DFT results

[r²SCAN] amorphous mixed oxide of indium, gallium and zinc in the atomic proportions 3:2:1, O atom (bonded to 2 Ga and 1 Zn; 2.64 Å from the defect) at an O vacancy holding one H (charge +1; as H on metal; the missing O was bonded to 1 Ga and 3 Zn; nearest metals Ga at 1.8 Å, Zn at 2.1 Å, Zn at 2.4 Å, Zn at 2.5 Å and In at 3.2 Å) (remark: such values missed their lab check; a learned potential made the glass): NQCC C_Q for ¹⁷O = 5.29 MHz, asymmetry η_Q of the quadrupole coupling tensor = 0.71
[HSE06 on r2SCAN geometries] amorphous In-Ga mixed oxide with a molar In-to-Ga ratio of 1:5, O atom (bonded to 3 Ga; 2.97 Å from the defect) at an O vacancy with one H 2.8 Å away (charge -1; as H on metal; the missing O was bonded to 3 Ga; the metals nearest to the vacant site are Ga at 1.5 Å, Ga at 1.7 Å, Ga at 2.2 Å, Ga at 3.2 Å and Ga at 3.3 Å) (remark: such values missed their lab check; a learned potential made the glass; metals trap two of the electrons, and in HSE06 such forms are almost never as stable as charge +1): NQCC C_Q for ¹⁷O = 4.87 MHz
[LAK on r2SCAN geometries] amorphous In-Zn mixed oxide with a molar In-to-Zn ratio of 1:2, O atom (bonded to 1 In and 3 Zn; 2.46 Å from the defect) at an O vacancy (charge +2; the missing O was bonded to 4 Zn; nearest metals Zn at 2.0 Å, Zn at 2.4 Å, Zn at 2.8 Å, Zn at 2.8 Å and Zn at 3.1 Å) (remark: such values missed their lab check; a learned potential made the glass; includes a lasting rearrangement of the glass; the sign means little, as η is near 1): NQCC C_Q for ¹⁷O = 4.25 MHz
[LAK on r2SCAN geometries] amorphous mixed oxide of indium, gallium and zinc in the atomic proportions 1:4:1, O atom (bonded to 3 Ga; 2.79 Å from the defect) at an O vacancy holding one H (charge +1; as H on metal; the missing O was bonded to 1 In, 1 Ga and 1 Zn; nearest metals Ga at 1.9 Å, In at 2.2 Å, Zn at 2.2 Å, Ga at 3.4 Å and Ga at 3.6 Å) (remark: such values missed their lab check; a learned potential made the glass): NQCC C_Q for ¹⁷O = 4.95 MHz
[LAK on r2SCAN geometries] amorphous Ga-Zn mixed oxide with a molar Ga-to-Zn ratio of 2:1, O atom (bonded to 3 Ga; 2.71 Å from the defect) at an O vacancy holding one H (charge +1; as H on metal; the missing O was bonded to 2 Ga and 1 Zn; nearest metals Ga at 2.1 Å, Zn at 2.4 Å, Ga at 2.5 Å, Ga at 2.6 Å and Zn at 3.2 Å) (remark: such values missed their lab check; a learned potential made the glass): NQCC C_Q for ¹⁷O = 4.98 MHz
[r²SCAN] amorphous In-Ga-Zn oxide (In:Ga:Zn = 2:3:1), O atom (bonded to 1 In and 2 Ga; 3.58 Å from the defect) at an O vacancy holding one H (charge -1; as H on metal; the missing O was bonded to 1 In and 2 Ga; nearest metals In at 1.8 Å, Ga at 1.8 Å, Ga at 2.4 Å, Zn at 2.8 Å and In at 2.9 Å) (remark: such values missed their lab check; a learned potential made the glass; metals trap two of the electrons, and in HSE06 such forms are almost never as stable as charge +1): NQCC C_Q for ¹⁷O = 4.58 MHz, asymmetry η_Q of the quadrupole coupling tensor = 0.19
[r²SCAN] amorphous In-Ga-Zn oxide (In:Ga:Zn = 5:1:3), O atom (bonded to 2 In and 1 Ga; 3.51 Å from the defect) at interstitial H (charge +1; as a hydroxyl; nearest metals In at 2.5 Å, Ga at 2.5 Å, Zn at 2.9 Å, In at 2.9 Å and In at 3.1 Å) (remark: such values missed their lab check; a learned potential made the glass; includes a lasting rearrangement of the glass): NQCC C_Q for ¹⁷O = 4.96 MHz, asymmetry η_Q of the quadrupole coupling tensor = 0.68
[LAK on r2SCAN geometries] amorphous In-Zn mixed oxide with a molar In-to-Zn ratio of 1:5, O atom (bonded to 4 Zn; 2.67 Å from the defect) at interstitial H (charge -1; as H on metal; nearest metals Zn at 1.7 Å, Zn at 1.7 Å, Zn at 1.7 Å, Zn at 3.3 Å and Zn at 3.4 Å) (remark: such values missed their lab check; a learned potential made the glass; usually not the lowest form at this charge; the sign means little, as η is near 1): NQCC C_Q for ¹⁷O = -2.84 MHz
[LAK on r2SCAN geometries] amorphous Ga-Zn mixed oxide with a molar Ga-to-Zn ratio of 1:5, O atom (bonded to 4 Zn; 2.94 Å from the defect) at interstitial H (charge -1; as H on metal; nearest metals Zn at 1.6 Å, Zn at 1.7 Å, Zn at 2.4 Å, Zn at 2.4 Å and Zn at 3.0 Å) (remark: such values missed their lab check; a learned potential made the glass; usually not the lowest form at this charge): NQCC C_Q for ¹⁷O = -3.12 MHz
[r²SCAN] amorphous In-Zn mixed oxide with a molar In-to-Zn ratio of 2:1, O atom (bonded to 2 In and 2 Zn; 3.03 Å from the defect) at an O vacancy with one H 3.3 Å away (charge -1; as H on metal; the missing O was bonded to 3 In and 1 Zn; the metals nearest to the vacant site are In at 1.8 Å, In at 1.9 Å, In at 2.0 Å, In at 3.4 Å and In at 3.5 Å) (remark: such values missed their lab check; a learned potential made the glass; metals trap two of the electrons, and in HSE06 such forms are almost never as stable as charge +1): NQCC C_Q for ¹⁷O = 1.38 MHz, asymmetry η_Q of the quadrupole coupling tensor = 0.74
[HSE06 on r2SCAN geometries] amorphous In-Ga oxide (In:Ga = 1:2), O atom (bonded to 3 Ga; 3.18 Å from the defect) at interstitial H (charge +1; as a hydroxyl; nearest metals Ga at 2.2 Å, Ga at 2.4 Å, Ga at 2.5 Å, In at 2.9 Å and Ga at 3.3 Å) (remark: such values missed their lab check; a learned potential made the glass): NQCC C_Q for ¹⁷O = 5.14 MHz
[HSE06 on r2SCAN geometries] amorphous Ga-Zn oxide (Ga:Zn = 5:1), O atom (bonded to 2 Ga and 1 Zn; 3.53 Å from the defect) at interstitial H (charge -1; as H on metal; nearest metals Ga at 1.6 Å, Ga at 2.3 Å, Ga at 2.8 Å, Ga at 2.9 Å and Zn at 3.0 Å) (remark: such values missed their lab check; a learned potential made the glass; usually not the lowest form at this charge): NQCC C_Q for ¹⁷O = 5.84 MHz
[r²SCAN] amorphous In-Zn mixed oxide with a molar In-to-Zn ratio of 1:3, O atom (bonded to 1 In and 3 Zn; 3.02 Å from the defect) at an O vacancy with one H 3.4 Å away (charge -1; as H on metal; the missing O was bonded to 3 In and 1 Zn; the metals nearest to the vacant site are In at 1.7 Å, Zn at 2.0 Å, Zn at 2.2 Å, Zn at 2.7 Å and Zn at 3.0 Å) (remark: such values missed their lab check; a learned potential made the glass; it may ionize in a larger cell; metals trap two of the electrons, and in HSE06 such forms are almost never as stable as charge +1): NQCC C_Q for ¹⁷O = -2.36 MHz, asymmetry η_Q of the quadrupole coupling tensor = 0.34
[r2SCAN with semicore states] amorphous mixed oxide of indium, gallium and zinc in the atomic proportions 2:1:3, O atom (bonded to 1 In and 3 Zn at 1.92 to 2.20 Å), defect-free, quenched sample 4 (remark: such values missed their lab check; a learned potential made the glass): NQCC C_Q for ¹⁷O = 1.77 MHz
[HSE06 on r2SCAN geometries] amorphous mixed oxide of indium, gallium and zinc in the atomic proportions 5:1:6, O atom (bonded to 3 In and 1 Zn; 2.98 Å from the defect) at an O vacancy with one H 3.3 Å away (charge -1; as H on metal; the missing O was bonded to 2 In and 2 Zn; the metals nearest to the vacant site are In at 1.6 Å, Zn at 1.8 Å, Zn at 2.0 Å, Zn at 2.3 Å and Zn at 3.6 Å) (remark: such values missed their lab check; a learned potential made the glass; it may ionize in a larger cell; metals trap two of the electrons, and in HSE06 such forms are almost never as stable as charge +1): NQCC C_Q for ¹⁷O = 2.83 MHz
[r²SCAN] amorphous mixed oxide of indium, gallium and zinc in the atomic proportions 1:3:6, O atom (bonded to 1 In and 3 Zn; 3.35 Å from the defect) at interstitial H (charge -1; as H on metal; nearest metals Zn at 1.7 Å, Zn at 1.8 Å, Zn at 1.9 Å, Zn at 2.4 Å and Ga at 3.1 Å) (remark: such values missed their lab check; a learned potential made the glass; usually not the lowest form at this charge; includes a lasting rearrangement of the glass): NQCC C_Q for ¹⁷O = -2.55 MHz, asymmetry η_Q of the quadrupole coupling tensor = 0.47
[r²SCAN] amorphous In-Ga oxide (In:Ga = 2:1), O atom (bonded to 2 In and 1 Ga; 2.48 Å from the defect) at interstitial H (charge -1; as a hydroxyl; nearest metals In at 2.4 Å, In at 2.5 Å, In at 2.5 Å, In at 2.9 Å and Ga at 3.2 Å) (remark: such values missed their lab check; a learned potential made the glass; it may ionize in a larger cell; metals trap two of the electrons, and in HSE06 such forms are almost never as stable as charge +1; includes a lasting rearrangement of the glass): NQCC C_Q for ¹⁷O = 5.69 MHz, asymmetry η_Q of the quadrupole coupling tensor = 0.75
[r²SCAN] amorphous mixed oxide of indium, gallium and zinc in the atomic proportions 4:1:1, O atom (bonded to 2 In and 1 Ga; 3.89 Å from the defect) at interstitial H (charge -1; as H on metal; nearest metals Zn at 1.8 Å, In at 1.8 Å, Zn at 3.2 Å, Ga at 3.4 Å and Ga at 3.7 Å) (remark: such values missed their lab check; a learned potential made the glass; usually not the lowest form at this charge; includes a lasting rearrangement of the glass): NQCC C_Q for ¹⁷O = 5.42 MHz, asymmetry η_Q of the quadrupole coupling tensor = 0.07
[r²SCAN] amorphous InGaZnO4 (cooled at 3 K/ps), O atom (bonded to 2 Ga and 2 Zn; 2.75 Å from the defect) at an O vacancy (charge +2; the missing O was bonded to 1 Ga and 2 Zn; nearest metals Zn at 2.1 Å, Ga at 2.1 Å, Zn at 2.9 Å, In at 2.9 Å and Ga at 3.1 Å) (remark: such values missed their lab check; a learned potential made the glass; includes a lasting rearrangement of the glass): NQCC C_Q for ¹⁷O = -2.52 MHz, asymmetry η_Q of the quadrupole coupling tensor = 0.32
[HSE06 on r2SCAN geometries] amorphous mixed oxide of indium, gallium and zinc in the atomic proportions 2:1:2, O atom (bonded to 2 In and 1 Zn; 3.45 Å from the defect) at an O vacancy (charge 0; the missing O was bonded to 1 In, 1 Ga and 1 Zn; nearest metals Ga at 1.6 Å, In at 1.6 Å, Zn at 2.0 Å, In at 3.3 Å and Zn at 3.4 Å) (remark: such values missed their lab check; a learned potential made the glass; the sign means little, as η is near 1): NQCC C_Q for ¹⁷O = -3.40 MHz
[r²SCAN] amorphous In-Ga oxide (In:Ga = 1:1), O atom (bonded to 1 In and 2 Ga; 3.01 Å from the defect) at interstitial H (charge -1; as H on metal; nearest metals In at 1.8 Å, In at 2.0 Å, Ga at 3.1 Å, Ga at 3.5 Å and Ga at 3.7 Å) (remark: such values missed their lab check; a learned potential made the glass; usually not the lowest form at this charge): NQCC C_Q for ¹⁷O = 5.42 MHz, asymmetry η_Q of the quadrupole coupling tensor = 0.30
[r²SCAN] amorphous Ga-Zn mixed oxide with a molar Ga-to-Zn ratio of 1:1, O atom (bonded to 2 Ga and 1 Zn; to 2 Ga and 2 Zn without the defect; 3.25 Å from the defect) at an O vacancy (charge 0; the missing O was bonded to 4 Zn; nearest metals Zn at 1.8 Å, Zn at 1.8 Å, Zn at 1.9 Å, Zn at 3.0 Å and Ga at 3.3 Å) (remark: such values missed their lab check; a learned potential made the glass): NQCC C_Q for ¹⁷O = 3.28 MHz, asymmetry η_Q of the quadrupole coupling tensor = 0.37
[HSE06 on r2SCAN geometries] amorphous In-Ga-Zn oxide (In:Ga:Zn = 2:1:1), O atom (neighbours Ga at 1.83 Å (which has 4 O), Zn at 1.94 Å (4 O), In at 2.11 Å (5 O); 3.02 Å from the defect) at an O vacancy (charge +2; the missing O was bonded to 1 In, 2 Ga and 1 Zn; nearest metals Ga at 2.1 Å, Ga at 2.3 Å, In at 2.7 Å, Ga at 3.0 Å and Zn at 3.0 Å) (remark: such values missed their lab check; a learned potential made the glass; includes a lasting rearrangement of the glass; the sign means little, as η is near 1): NQCC C_Q for ¹⁷O = 4.18 MHz, asymmetry η_Q of the quadrupole coupling tensor = 0.94
[LAK on r2SCAN geometries] amorphous Ga2O3, O atom (bonded to 3 Ga at 1.79 to 2.19 Å), defect-free, quenched sample 7 (remark: such values missed their lab check; a learned potential made the glass; the sign means little, as η is near 1): NQCC C_Q for ¹⁷O = 3.96 MHz